Simulation summary

- Ca2CdTeO6 (Fm-3m): mBEEF conduction-band effective mass 0.28 m₀
- RbRhS2 (R3m): GGA-PBEsol conduction-band effective mass 0.42 m₀
- InAl3As2Sb2 (R3m): DFT-LDA conduction-band effective mass 0.08 m₀
- RbMg4Sb3 (rubidium magnesium antimonide) (P4/mmm): DFT-LDA conduction-band effective mass 0.36 m₀
- Mg2Zn2Se3Te (Cm): TASK conduction-band effective mass 0.23 m₀
- YInSTe (R3m): HSE (remark: doubtful) conduction-band effective mass 0.99 m₀
- Al3Tl2P3S3 (Pm): optB88-vdW conduction-band effective mass 0.20 m₀
- CaS2O6 (R3): rVV10 conduction-band effective mass 1.25 m₀
- In2Ga2AsP2Sb (P2): r²SCAN (remark: doubtful: the gap is so narrow that the bands may be inverted) conduction-band effective mass 0.04 m₀
- Ba4AsBr2Cl3 (Imm2): AM05 conduction-band effective mass 0.48 m₀
- BaYAgS2Se (Cmcm): GGA-PBEsol conduction-band effective mass 0.82 m₀
- Ca3BeN2O (P4/mmm): SCAN conduction-band effective mass 0.37 m₀
- MgYInSiO6 (R3): DFT-LDA conduction-band effective mass 0.39 m₀
- As4Se4Br3Cl (Cm): rVV10 conduction-band effective mass 0.42 m₀
- MgCdZn3Se5 (magnesium cadmium zinc selenide) (Imm2): r²SCAN conduction-band effective mass 0.14 m₀
- CaSr5As4 (calcium strontium arsenide) (P-3m1): r²SCAN conduction-band effective mass 0.52 m₀
- CaMgAsH (P4/nmm): r²SCAN conduction-band effective mass 0.39 m₀
- Sr3CaBr8 (strontium calcium bromide) (I4/mmm): r2SCAN+D3(BJ)-ATM (remark: doubtful) conduction-band effective mass 0.60 m₀
- SrCdC2N4 (R-3m), 1 + 1 superlattice: r²SCAN conduction-band effective mass 0.67 m₀
- CaMg5P4 (calcium magnesium phosphide) (P-3m1): SG4 conduction-band effective mass 0.40 m₀
- CdScAsS (R3m): r²SCAN conduction-band effective mass 0.26 m₀
- CsNaMgO2 (cesium sodium magnesium oxide) (C2/c): r2SCAN-L conduction-band effective mass 0.36 m₀
- Al4AsSb3 (P-4m2): WC conduction-band effective mass 0.13 m₀
- BaMoO4 (barium molybdenum oxide) (I4_1/amd): GGA-PBEsol conduction-band effective mass 1.09 m₀